DFT results

## (101̄0)-oriented Cu₂Al₃ surface (P3̄m1, #164), 10.8 Å slab
PBE+D3(BJ) results
work function: 4.55 eV

## TaWMoP3 (P3m1)
GGA-PBEsol results
bulk modulus: 236 GPa

## (010)-oriented AuCuIn₈ surface (C222, #21), 11.9 Å slab
GGA-PBE results
work function: 3.90 eV

## VCrPt₄ (C2/m, #12)
MACE-MPA-0 (machine-learned potential) results
remark: not the ground state
bulk modulus: 222 GPa

## B2CTe (P3m1), sheet, 5 layers
vdW-DF2 results
remark: doubtful
work function: 2.74 eV

## Na3CuO2 (Ibam)
GGA-PBEsol results
lattice constant a: 5.276 Å
lattice constant b: 10.44 Å
lattice constant c: 5.922 Å

## In₂GaB₃N₃P₃ (P31m, #157), neutral phosphorus interstitial, vs. pure elements, 36 atoms/cell
MACE-MPA-0 (machine-learned potential) results
defect formation energy: 1.99 eV

## Ti₃CN₂ (P3̄m1, #164), neutral missing carbon atom, vs. pure elements, 24 atoms/cell
PET-OMAD-S (machine-learned potential) results
defect formation energy: 1.20 eV

## ordered Ge₀.₅Si₂.₅N₄ (Pm, #6), neutral missing nitrogen atom (site 2 of 8), 28-atom supercell
r²SCAN results
theoretical widest gap near the Fermi level: 1.234 eV
theoretical gap between filled and empty levels: 0.340 eV

## Lu (P63/mmc), (0001) surface, 8.0 Å film
CHGNet 0.3.0 (machine-learned potential) results
surface energy: 0.69 J/m²

## Pb3C2Ge (P3m1), (11-20) surface, 7.8 Å film
GGA-PBEsol results
mean distance to the nearest neighbour: 2.295 Å
distance between the film's outermost nuclei: 6.571 Å
shortest distance between two atoms: 2.201 Å

## YScAlN3 (P1), Zr substituting for Sc (site 2 of 2), 1 in 4
LAK results
theoretical widest gap near the Fermi level: 0.897 eV
theoretical gap between filled and empty levels: 0.000 eV

## (112̄0)-oriented Sn₂PbSi surface (R3m, #160), 4.5 Å slab
r²SCAN results
surface energy: 0.59 J/m²

## InC (Fm3̄m, #225), neutral indium interstitial, 32-atom host supercell, In-rich regime
r²SCAN results
defect formation energy: 3.46 eV

## (110)-oriented ordered Sc₀.₅In₀.₅N surface (P4/mmm, #123), 4.5 Å slab
HSE results
theoretical smallest direct gap: 1.578 eV

## NbVC (P3m1, #156)
GGA-PBE results
bulk modulus: 216 GPa

## ordered Sn₀.₂₅Si₀.₁₂₅Ge₀.₆₂₅ (P4̄2m, #111)
r²SCAN results
volume: 25.3 Å³ per atom

## (101̄0)-oriented SiAl₂ surface (P3̄m1, #164), 17.2 Å slab
GGA-PBE results
work function: 4.18 eV

## B2 CoAl (Pm3̄m, #221), neutral missing cobalt atom, 32-atom host supercell, Co-rich regime
GGA-PBE results
defect formation energy: 1.29 eV

## AlVC₂ (P6₃mc, #186)
GGA-PBEsol results
remark: without LO-TO splitting
top optical phonon: 835 cm⁻¹

## GaB₄P₅ (Cm, #8), neutral missing phosphorus atom (site 1 of 5), 30-atom supercell
PBE+D3(BJ) results
theoretical gap between filled and empty levels: 0.000 eV

## (100)-oriented Ca₂CuO₂Cl₂ surface (I4/mmm, #139), 9.6 Å slab
GGA-PBE results
density of states within about 0.2 eV of the Fermi level: 0.219 states/eV per atom

## (112̄0)-oriented ordered In₀.₅Al₀.₅N surface (P3m1, #156), 5.0 Å slab
PET-OMAD-S (machine-learned potential) results
surface energy: 1.61 J/m²

## ordered Si₁.₇₅Ge₁.₂₅N₄ (P1, #1), aluminum substituting for germanium (site 1 of 5), site fraction 1/5
GGA-PBEsol results
remark: doubtful
net spin moment of the cell: 0.499 μB
largest spin moment on one atom: 0.103 μB